DFT results

r2SCAN gives an O atom (bonded to 2 In and 1 Ga; 3.89 Å from the defect) at an O vacancy holding one H (charge +1; as H on metal; the missing O was bonded to 1 In and 2 Ga; nearest metals Ga at 1.5 Å, Ga at 2.0 Å, In at 2.5 Å, In at 3.2 Å and Ga at 3.6 Å) in melt-quenched amorphous InGaZnO4 (quench rate 3 K/ps) (remark: such values missed their lab check; a learned potential made the glass; includes a lasting rearrangement of the glass) a quadrupole coupling C_Q of ¹⁷O of 4.75 MHz and a field-gradient asymmetry η of 0.49.